Compound & Space group & Functional & Result \\
\hline
CoRu$_2$Ga$_3$ & P4/mmm & r²SCAN & absorptive part of the interband relative permittivity at 3 eV 12; absorptive part of the interband relative permittivity at 5 eV 6.4 \\
Sr$_3$Ga$_2$Ge$_2$ & C2/m & r²SCAN & absorptive part of the interband relative permittivity at 0.5 eV 9.9; absorptive part of the interband relative permittivity at 0.75 eV 12; absorptive part of the interband relative permittivity at 1 eV 13; absorptive part of the interband relative permittivity at 1.25 eV 13; absorptive part of the interband relative permittivity at 1.5 eV 15; absorptive part of the interband relative permittivity at 2 eV 11 \\